With PBE, we obtain for the (110) face of tetragonal ordered Sc0.5In0.5N (P4/mmm, No. 123) (11.3 Å film) (remark: doubtful: it includes the strain energy of another functional's geometry) a surface formation energy of 0.8 J/m^2. With LDA, we obtain for the (010) face of monoclinic TiMoAl6 (C2/m, No. 12) (5.7 Å film) an electron work function of 4.5 eV. With r2SCAN+rVV10, we obtain for monoclinic Zr4PtPd3Si2Ge2 (Pm, No. 6) (remark: doubtful: it includes the strain energy of another functional's geometry) a ΔHf of -1.1 eV atom⁻¹. Calculations on a neutral Y-on-La antisite in LaYAl2O6 (R32) (40-atom cell, from the pure elements) with PW91 (remark: doubtful: it includes the strain energy of another functional's geometry) yield a formation energy of 0.0 eV. With r²SCAN, we obtain for the (010) face of monoclinic GeC5Si2 (Cm, No. 8) (7.5 Å film) a mean nearest-neighbour distance of 1.677 Å, an extent of the slab's atomic coordinates along the surface normal of 6.163 Å and a min. internuclear distance of 1.435 Å. With PBE, we obtain for FeAs4 (C2/c) a computed Eg^dir of 0.340 eV. With PET-OMAD-S (machine-learned potential), we obtain for cubic Ca4SiIBr3 (P-43m, No. 215) a ΔHf of -1.2 eV atom⁻¹. With PBE+D3(BJ), we obtain for the (11-20) face of trigonal ordered MgS0.5Se0.5 (P3m1, No. 156) (4.1 Å film) a VBM depth below vacuum of 6.2 eV.